| Formula | Symmetry | Theory | Result |
|---|---|---|---|
| Tl2PdI2Br2 | Pmm2 | r²SCAN+rVV10 | nearest neighbours (Pd–Br) 2.49 Å; nearest neighbours (Pd–I) 2.60 Å; nearest neighbours (Tl–Br) 3.36 Å |
| NbVO4 | P21/c | r²SCAN+U | nearest neighbours (Nb–O) 1.98 Å; nearest neighbours (V–O) 2.01 Å |
| Ag3SeF | No. 14 | r²SCAN | nearest neighbours (Ag–F) 2.26 Å; nearest neighbours (Ag–Se) 2.60 Å |
| Ca2Pd2Hg | Immm | r²SCAN | nearest neighbours (Pd–Pd) 2.68 Å; nearest neighbours (Pd–Hg) 2.76 Å; nearest neighbours (Ca–Pd) 2.99 Å |
| La4SiSbN | No. 63 | r²SCAN+rVV10 | nearest neighbours (La–N) 2.39 Å; nearest neighbours (La–Si) 3.12 Å; nearest neighbours (La–Sb) 3.32 Å |
| PtAg6Au8 | R-3 | r²SCAN | nearest neighbours (Ag–Ag) 2.77 Å; nearest neighbours (Au–Au) 2.77 Å; nearest neighbours (Pt–Ag) 2.84 Å |
| TlZnPdF6 | No. 74 | r²SCAN | nearest neighbours (Zn–F) 1.94 Å; nearest neighbours (Pd–F) 1.96 Å; nearest neighbours (Tl–F) 2.76 Å |
| Zn2GaTe4 | No. 121 | r²SCAN+rVV10 | nearest neighbours (Zn–Te) 2.62 Å; nearest neighbours (Ga–Te) 2.63 Å |